HSE06 hybrid DFT gives double perovskite La2MgHfO6 a theoretical E_g (direct) of 6.18 eV, a theoretical band gap including spin-orbit coupling of 6.16 eV and a theoretical minimum direct band gap with spin-orbit coupling of 6.17 eV.
r2SCAN meta-GGA predicts that natisite-type Na2TiGeO5 has a dE_g/dP of 25.5 meV/GPa, a theoretical change in band gap per unit volumetric strain of -2.31 eV, a theoretical derivative of the smallest direct gap with respect to ln V of -2.31 eV and a modulus of hydrostatic compression of 90.6 GPa.
r2SCAN meta-GGA predicts that ScHf2Pd2 (space group P4/mbm) has an average QTAIM atomic volume of Sc of 14.0 Å^3, an average QTAIM atomic volume of Hf of 16.6 Å^3 and an average QTAIM atomic volume of Pd of 24.9 Å^3.
HSE06 hybrid DFT predicts that Cs3Rb2NpF9 (space group P-3m1) has a theoretical E_g (direct) of 4.20 eV.
r2SCAN meta-GGA predicts that Ni2Zn (space group Pnma) has a magnetic moment of 0.13 μB per atom.
r2SCAN meta-GGA predicts that CuAuZn4 (space group C2/m) has a lightness (L*) of 91, an a* of -1, a CIELAB b* of 11 and a metric chroma C*_ab of 11.
r2SCAN meta-GGA gives ScHf2 (space group C2/c) a C46 of 0.8 GPa.
r2SCAN+rVV10 predicts that Na3NpSb2Se6 (space group C2/m) has an E_form of -1.06 eV atom⁻¹.
GW (G0W0@r2SCAN) gives ordered inverse spinel magnesium orthostannate (space group P4_122) a theoretical E_g of 5.78 eV.
r2SCAN meta-GGA gives LaIr5P2 (space group Immm) a Fermi-level density of states of 0.40 per eV per atom.
r2SCAN meta-GGA predicts that Rh3PdGa4 (space group Pmmm) has an interband ε_2 at 3 eV of 11 and an interband ε_2 at 5 eV of 5.2.
r2SCAN meta-GGA gives Ni6RuPt (space group P4/mmm) a magnetic moment of 0.89 μB per atom.
r2SCAN meta-GGA gives La2MgAg3In4 (space group P-4m2) a lanthanum electric field gradient (V_zz) of 6.85 ×10²¹ V/m², an EFG asymmetry parameter η at the La site of 0.18, an absolute value of the nuclear quadrupole coupling constant of lanthanum of 34.1 MHz, a highest NQR transition frequency for La of 7.29 MHz, a magnesium electric field gradient (V_zz) of -0.70 ×10²¹ V/m² and an EFG asymmetry parameter η at the Mg site of 0.00.
HSE06 hybrid DFT gives Li2SrZnF6 (space group R3) a theoretical E_g (direct) of 7.92 eV and a theoretical band gap including spin-orbit coupling of 7.85 eV.
r2SCAN+U gives Rb3Na2NpF9 (space group P-3m1) an E_form of -3.29 eV atom⁻¹.
r2SCAN meta-GGA predicts that VMn6Al5 (space group Immm) has a mean atoms-in-molecules (AIM) charge on V of 0.63 e, a mean atoms-in-molecules (AIM) charge on Mn of -0.53 e and a mean atoms-in-molecules (AIM) charge on Al of 0.50 e.